At the HSE06+D3(BJ) level, rhombohedral VS2 in #166 shows a mean atomic volume of 17.1 A^3/atom. At the SOGGA11 level, rhombohedral MgLa2SiO6 in #148 (remark: doubtful: it includes the strain energy of another functional's geometry) shows a formation energy from the elements of -2.72 eV/atom. At the PBEsol level, tetragonal GeS2 in #122 (+1.5% isotropic strain within the (001) plane) shows a strain energy per atom of 0.136 meV per atom and a direction-averaged in-plane stress σip (positive for tension) of 0.212 GPa. According to PBEsol, TaInS2 in P-6m2 (+2.4% uniaxial strain along [0001]) has a product of resistivity and electron mean free path in the ab plane of 18.61 10⁻¹⁶ Ω m², a product of resistivity and electron mean free path along the c direction of 32.57 10⁻¹⁶ Ω m² and a uniaxial tensile stress (negative in compression) of 2.959 GPa. At the WC level, cubic Ga4Bi3Sb in #215 (remark: doubtful: it includes the strain energy of another functional's geometry) shows an enthalpy of mixing ΔH_mix from the F-43m end members GaSb and GaBi of 5.361 meV per atom. According to PBEsol, monoclinic Ca2ReNi2 in #12 has a formation energy from the elements of 0.15 eV/atom. According to HISS, orthorhombic Co2Al2SiGe in #74 has a net spin moment of 0.21 μB/atom. According to SCAN, trigonal In3Ga3Sb4As2 in #156 (remark: doubtful: it includes the strain energy of another functional's geometry) has a formation energy from the elements of -0.16 eV/atom. According to PBEsol, monoclinic La2Al2Se3S in #6 (remark: doubtful: the cell and its end members may not have kept one structure) has an enthalpy of mixing ΔH_mix from the P21/m end members LaAlSe2 and LaAlS2 of 11.40 meV per atom. At the HSE12s+SOC level, YNi3ZnAl in P2/m (on the lattice of CaNi3ZnAl) shows a calculated bandgap of 0.00 eV. At the HSE06 level, tetragonal SrCuIn2Sn in #107 (constrained to the SrAgIn2Sn lattice) shows a DOS near EF (about ±0.2 eV) of 0.187 states/eV per atom. At the LDA level, orthorhombic TaAl2 in #65 shows a DOS near EF (about ±0.2 eV) of 0.449 states/eV per atom.